First-principles data

Within r2SCAN, BaSrSnO4 in I4mm is found to have an E_form of -2.61 eV per atom.
Within r2SCAN+U, CrGeO4 in No. 12 is found to have a net magnetic moment μ of 0.33 μB per atom.
Within r2SCAN, Rh4Pt4Sb in No. 139 is found to have a shear modulus of 89.5 GPa and a Young's modulus (Y) of 240 GPa.
Within r2SCAN+rVV10, Ge3C8F6 in No. 146 is found to have a calculated density of 2.78 g cm⁻³, a cohesive energy of the solid of 5.76 eV per atom and a density of states at the Fermi level of 0.001 per eV per atom.
Within r2SCAN+U, Al7CrO10(OH)4 in No. 1 is found to have a shear modulus of 147 GPa and a Young's modulus (Y) of 357 GPa.
Within r2SCAN+rVV10, La2MgSb4 in No. 115 is found to have a net magnetic moment μ of 0.00 μB per atom.
Within r2SCAN, CaNi2Sn2 in No. 129 is found to have a net magnetic moment μ of 0.00 μB per atom.
Mo3SI4 in C2/m was studied in r2SCAN, where its E_form equals -0.54 eV per atom.
Within PBE, Tl3GaF6 in No. 163 is found to have an E_form of -2.16 eV per atom.
KFe4O7 in No. 149 was studied in r2SCAN+U, where its calculated density equals 3.95 g cm⁻³ and its density of states at the Fermi level equals 0.277 per eV per atom.
LiYSiSe4 in No. 62 was studied in r2SCAN+rVV10, where its calculated density equals 4.17 g cm⁻³, its formation energy with respect to competing phases equals 36 meV/atom and its cohesive energy of the solid equals 4.39 eV per atom.
Within r2SCAN+rVV10, ThSi2 in I41/amd is found to have a net magnetic moment μ of 0.00 μB per atom.